First-principles data

| formula | system | functional | remark | result |
|---|---|---|---|---|
| reaction Al(N(CH3)2)* → Al* + N(CH3)2* on Al-terminated θ-CuAl2(001) | - | r²SCAN+rVV10//rev-vdW-DF2 | this method puts whole depositions too far uphill | reaction energy (each species adsorbed separately) -0.18 eV |
| clean AlAs(110) | reaction N (adatom) + As (top layer) → N (top layer) + As (adatom) (an adatom's exchange into the top layer), 1.36 nm² cell | rev-vdW-DF2//r²SCAN+rVV10 | not checked against measurements | reaction energy -1.16 eV; reaction energy (to the product, at the best site found) -1.31 eV |
| loss of one F atom from adsorbed SiHF to the surface, forming SiH* and F*, on Si-terminated Mo5Si3(110) | - | RPBE//rev-vdW-DF2 | not checked against measurements | reaction energy (each species adsorbed separately) 0.32 eV |
| the reaction Ir(hfac)* + O* → Ir(CF3C(O)CC(CF3)O)* + OH* on Ir(111) | hfac: hexafluoroacetylacetonate | r²SCAN+rVV10//rev-vdW-DF2 | this method puts whole depositions too far uphill | reaction energy (each species adsorbed separately) -0.09 eV |
| amorphous SiO2 with 4.1 OH per nm² | reaction O-H* + HfCp2Cl2 → O-Hf(C5H5)Cl2* + CpH (HfCp2Cl2 = dichlorobis(cyclopentadienyl)hafnium) at a full inhibitor layer of (dimethylamino)trimethylsilane (bound by SiMe3(NMe2) + H* → SiC3H9* + C2H7N; 2.8 per nm²), 1.45 nm² cell | optB88-vdW//r²SCAN+rVV10 | not checked against measurements; a spectator ligand has slipped on or left its metal; one patch of a glass that a learned potential made; the slab has a lower form | reaction energy (from the separated reactants to the adsorbed products) 2.59 eV |
| dissociation of adsorbed CCCCC into adsorbed CCC and C2 on the Al-terminated Al3Ta(110) surface | - | rev-vdW-DF2 | not checked against measurements | reaction energy (each species adsorbed separately) -0.95 eV |
| *CHCHC(CHC)CHC → *CCHC(CHC)CHC + *H over Ni(111) | - | r²SCAN+rVV10//rev-vdW-DF2 | not checked against measurements | reaction energy (each species adsorbed separately) 0.12 eV |
| (100)-oriented Si0.5Ge0.5 with a 2×1 surface whose dimer atoms each carry one H | etch step (*Si)Ge(OH)3 + H2O(g) → *SiH + Ge(OH)4(g) (H2O breaking the last Ge-Si back bond; once the site has reacted with 2 H2O), reaction site: Ge, initial bonds to O: 1.78, 1.79 and 1.80 Å, to Si: 2.39 Å, bond broken: 2.39 Å, cell area: 1.22 nm² | HSE06-D3(BJ)//r²SCAN+rVV10 with a ωB97M-V cluster correction | not checked against measurements; may include the relief of strain in an etched pit; one random arrangement of the alloy | reaction energy (from the separated reactants to the separated products) 0.13 eV; reaction energy (from the separated reactants to the adsorbed products, before desorption) -0.36 eV; desorption energy of the gaseous product 0.49 eV |
| surface reaction C5H5* → cyclo[CCHCHCHCH]* + H* on TaSi2(10-12) (Si termination) | - | optB88-vdW//rev-vdW-DF2 | not checked against measurements | reaction energy (each species adsorbed separately) -0.26 eV |
| amorphous Al2O3 with 7.2 OH/nm² | reaction O-H* + IiPr → O* and (IiPr·H)* (IiPr = 1,3-diisopropylimidazol-2-ylidene), cell footprint 2.22 nm² | HSE06-D3(BJ)//r²SCAN+rVV10 | not checked against measurements; one patch of a glass that a learned potential made; the path is probably at a poor site; the slab has a lower form | reaction energy (from the separated reactants to the adsorbed products) -1.92 eV |
| AlH(CH3)2F* + RhF5* -> Al(CH3)2F* + RhHF5* on Al/Rh-terminated RhAl (110) | - | RPBE//rev-vdW-DF2 | this method puts whole depositions too far uphill; a pose with a barely broken bond is lower; the surface itself rearranges | reaction energy (each species adsorbed separately) 1.59 eV |
| Mo(CO)_ads → Mo_ads + CO_ads on molybdenum (111) | - | RPBE//rev-vdW-DF2 | this method puts whole depositions too far uphill | reaction energy (each species adsorbed separately) -0.24 eV |
| loss of one H atom from adsorbed CH2CHCH to the Co/Si-terminated CoSi2(110) surface, leaving CHCHCH* and H* | - | rev-vdW-DF2 | not checked against measurements | reaction energy (each species adsorbed separately) -0.37 eV |
| CH3C(C)CHC(C)CH3* dissociation into CH3C(C)CH* and CH3CC* on N-precovered Ru(0001) (3.9 N/nm²) | 1.02 nm² of surface per periodic cell | optB88-vdW//rev-vdW-DF2 | not checked against measurements; the layer rearranges into a higher form than its reference, and a lower one may exist; the search may have missed a lower arrangement of the layer | reaction energy (each species adsorbed separately) 0.85 eV |
| loss of one H atom from adsorbed CH3C to the Al/Co-terminated CoAl(110) surface, leaving CH2C* and H* | - | optB88-vdW//rev-vdW-DF2 | not checked against measurements | reaction energy (each species adsorbed separately) -0.13 eV |
| amorphous MoO3 with 4.1 OH per nm² (a model of molybdenum's native oxide) | reaction O-H* + HfCl4 → O-HfCl3* + HCl at a full inhibitor layer of 3-hexyne (bound by hexyne + H* → C6H11*; 2.7 per nm²), less one molecule per cell,, 1.46 nm² cell | HSE06-D3(BJ)//r²SCAN+rVV10 | not checked against measurements; a surface atom is drawn up, over an unknown barrier; one patch of a glass that a learned potential made | reaction energy (from the separated reactants to the separated products) -0.07 eV |
| Cl transfer from TiCpCl3* to Al(CH3)2Cl* giving TiCpCl2* and Al(CH3)2Cl2* on Al-terminated γ-TiAl(110) | - | r²SCAN+rVV10//rev-vdW-DF2 | this method puts whole depositions too far uphill; the energy of spin polarization is rev-vdW-DF2's; the slab's lower magnetic state isn't used | reaction energy (each species adsorbed separately) -0.80 eV |
| H-covered Ge(111) | reaction SnH4(g) + H* → SnH3* + H2(g) (exchange with a surface group; the two bonds swap partners) at a surface Ge atom, 1.25 nm² cell | HSE06-D3(BJ)//r²SCAN+rVV10 with a CCSD(T) cluster correction | not checked against measurements; other bonds change too; the product isn't quite the equation's | reaction energy (from the separated reactants to the separated products) 0.23 eV; reaction energy (from the separated reactants to the adsorbed products, before desorption) 0.19 eV; desorption energy of the gaseous product 0.05 eV |
| (010)-oriented β-Ga2O3 with a hydroxylated surface, 5.8 terminal and 5.8 bridge-bonded OH per nm² | reaction O-H* + Hf(NMe2)4 → O-Hf(NMe2)3* + HNMe2 (first ligand exchange), cell cross-section 1.37 nm² parallel to the surface | r²SCAN+rVV10 | not checked against measurements | reaction energy (from the separated reactants to the separated products, at the best site found) -2.43 eV |
| scission of a ring bond in cyclo[C(CHC)CHCHCHCH]*, yielding CHCHCHCHCCHC*, on Rh(111) | - | rev-vdW-DF2 | not checked against measurements | reaction energy (each species adsorbed separately) 0.27 eV |
| CHC* → CH* + C* on Al/Ni-terminated NiAl(110) | - | RPBE//rev-vdW-DF2 | not checked against measurements | reaction energy (each species adsorbed separately) 0.33 eV |
| loss of one H atom from adsorbed C2H4 to the N/Ti-terminated TiN(100) surface, leaving CH2CH* and H* | - | rev-vdW-DF2 | not checked against measurements | reaction energy (each species adsorbed separately) 1.02 eV |
| disordered RuO2 layer on Ru(0001), with 3.8 OH per nm² (a model of ruthenium's native oxide) | reaction aniline → NHPh* + H* (by N-H scission), 1.57 nm² cell | rev-vdW-DF2//r²SCAN+rVV10 | not checked against measurements; its electronic state is in doubt; one patch of a glass that a learned potential made | reaction energy (from the separated reactants to the adsorbed products, with the surface annealed) -0.71 eV |
| CHOH* ⟶ COH* + H* at the Ni-terminated (100) facet of δ-phase Ni2Si (lattice constants b < a < c) | - | optB88-vdW//rev-vdW-DF2 | not checked against measurements | reaction energy (each species adsorbed separately) 0.46 eV |